According to DFT-r2SCAN, P substituting for S (site 1 of 3) in TaMoS3Se in P3m1 (1 in 12) has a DOS within ~0.4 eV of EF of 0.327 states/eV per atom.

At the DFT-PBE level, C15 HfNi2 in Fd-3m shows a DOS within ~0.4 eV of EF of 0.757 states/eV per atom.

At the DFT-PBE level, a neutral interstitial H atom (H_{i}) in K2RuMoO6 in P4/mmm (30-atom supercell) shows a DOS within ~0.4 eV of EF of 0.318 states/eV per atom.

According to DFT-r2SCAN, Zr at the Nb position (Zr_{Nb}) in TiNbB2 in Amm2 (site fraction 1/7) has a DOS within ~0.4 eV of EF of 0.406 states/eV per atom.

At the DFT-PBEsol level, C at the B position (C_{B}) in Pd3B in Pnma (12.5% C-doped) shows a DOS within ~0.4 eV of EF of 0.407 states/eV per atom.

At the DFT-r2SCAN level, a neutral Zr vacancy in HfZr2CN2 in P-3m1 (24-atom cell) shows a DOS within ~0.4 eV of EF of 0.151 states/eV per atom.

At the DFT-PBEsol level, Sb substituting for Ge (next to 1 Si and 3 Sn) in Sn2SiGe3 in P3m1 (1 in 12) shows a DOS within ~0.4 eV of EF of 0.162 states/eV per atom.

According to DFT-r2SCAN, Co2ZrSi2 in I4/mmm has a DOS within ~0.4 eV of EF of 0.489 states/eV per atom.